Within DFT-r2SCAN, the (100) surface of HfZrO in Pmn21 is found to have a WF of 3.2 eV.